Compound; Symmetry; Case; Method; Volume [Å3/atom]
orthorhombic Fr2As3; Fmmm; -; DFT (PBEsol); 40.4
Bi2AlS4Cl; C2/m; at 1.5 GPa; HSE06 hybrid DFT; 22.4